Computed values

r2SCAN+rVV10 predicts that WCl5 on amorphous InGaZnO4 with 6.9 OH/nm² (molecular adsorption, coverage 0.86 nm⁻²) (remark: one small patch, and a learned potential made the glass; the surface is metastable, as it has a lower form; a bond of the surface opens) has a net Bader charge on the adsorbate of -0.46 e, a vacuum level shift on adsorption of 1.11 eV and a magnitude of the adsorbate's Hirshfeld spin moment of 1.02 μB. PBEsol predicts that Ir_3 cluster on monolayer MoTe2 (without surface reaction) (remark: the same calculation in r2SCAN+rVV10 missed its lab check; rests on an intact structure that is metastable against reacting with the surface; the flat form isn't level) has an energy of the heaped or upright form less the flat-lying form of -0.11 eV. RPBE gives cubic TiN [Fm-3m] (shear plane (110), shear direction [1-10], isotropic tension held at 2 GPa, remaining stresses relaxed, with the hydrostatically expanded crystal as the stress and strain reference) a true shear stress (at 1.4% shear strain) of 2.88 GPa, a true shear stress (at 3.5% shear strain) of 7.01 GPa, a true shear stress (at 7% shear strain) of 13.4 GPa and a true shear stress (at 10.5% shear strain) of 19.0 GPa. rev-vdW-DF2 gives the reaction cyclo[CH(SiCl3)CHCHCHCH]* → (Cp)* + SiCl3* on Ni/Si-terminated NiSi(111) (remark: this method missed its lab check) an activation barrier from the adsorbed reactant of 1.27 eV and an energy of the transition state relative to the gas-phase reactant of -0.67 eV. scalar-relativistic LDA gives a free pair of neutral manganese atoms (lowest state found, E(AB) − E(A) − E(B)) (remark: not checked against measurements) an interaction energy (1.1 Å apart) of 24.83 eV, an interaction energy (1.2 Å apart) of 11.32 eV, an interaction energy (1.3 Å apart) of 4.038 eV, an interaction energy (1.4 Å apart) of 0.436 eV, an interaction energy (1.5 Å apart) of -1.094 eV and an interaction energy (1.6 Å apart) of -1.502 eV. rev-vdW-DF2 predicts that SiI3CH2CHCH2* dissociation into CH2CHCH2* and SiI3* on the Co/Si-terminated CoSi(100) surface (remark: a lower path, on which other bonds change too, may exist) has a C-Si distance in the transition state (breaking bond) of 2.40 Å, a magnitude of the transition state's imaginary frequency (rigid slab) of 380 cm-1, a net Bader charge on the adsorbate in the transition state of -0.44 e and a zero-point correction to the forward barrier of -0.06 eV. PBEsol + Landauer transport gives the CsCl-type IrAl(110) / Si-terminated fluorite NiSi2(111) junction (listed from the bottom up, strained by up to 1.6%, each crystal's close-packed rows turned from the last one's by 9°) (remark: the same calculation in r2SCAN missed its lab check on sharp joins of pure metals; an idealized interface) a specific resistance of 5.46 fΩ m², a mean electron reflection probability (incident from the lower IrAl) of 60.7 %, a mean electron reflection probability (incident from the upper NiSi2) of 78.7 % and a Landauer conductance per area of 0.1277 ×10¹⁵ S/m². HSE06 (partly with r2SCAN force constants) + T-matrix predicts that the As vacancy in ZB InAs (in the q = +1 charge state) (remark: not checked against measurements; the defect's scattering is probably a little low; a weak resonance can come from the cell's size; a lower structure may have been missed; this charge state may not be the stable one) has a resonant phonon-scattering frequency of 2.5 THz.